Computed values

When trizinc tellurate (space group No. 206) is calculated with DFT (r2SCAN), the compression modulus is 158 GPa.
We ran DFT (r2SCAN) on Ir<sub>2</sub>Au<sub>4</sub>Be<sub>3</sub> (space group No. 139) and found that its compression modulus is 183 GPa.
When Cs2C2O4 (space group Pbam) is calculated with r2SCAN+rVV10, the compression modulus is 32 GPa.
When InAlP<sub>2</sub> (space group No. 115) is calculated with r2SCAN+rVV10, the compression modulus is 81 GPa.
When CaSiTeO<sub>6</sub> (space group No. 182) is calculated with DFT (r2SCAN), the compression modulus is 130 GPa.
When V3WRe4OsAl (space group I4/mmm) is calculated with DFT (r2SCAN), the compression modulus is 303 GPa.
We ran DFT (r2SCAN) on BaSrSc<sub>2</sub>Rh<sub>4</sub> (space group No. 123) and found that its compression modulus is 86 GPa.
We ran r2SCAN+U on Y<sub>3</sub>Al<sub>3</sub>Mo<sub>2</sub>O<sub>12</sub> (space group No. 230) and found that its compression modulus is 175 GPa.